Computed values

| Crystal | Case | Theory | Remark | Al 2p3/2 core ionization energy (relative to the vacuum level of the surface with no adsorbate, calibrated using one experimental peak) [eV] |
|---|---|---|---|---|
| Al<sub>2</sub>O<sub>3</sub> (amorphous, 7.2 surface OH per nm²) | surface Al atom (bonded to 4 O, and to N of the adsorbate; 1.7 Å below the adsorbate-free surface's top heavy atom) beside intact adsorbed ZrCp(NMe2)3, coverage 0.45 per nm² | r²SCAN ΔSCF on r²SCAN+rVV10 geometries | its lab check passed, but had no case like this; one small patch, and a learned potential made the glass; the surface is metastable, as it has a lower form; its calibration, in a metal, may not carry over; at best metastable, as a reacted form is lower; a bond of the surface opens | 79.49 |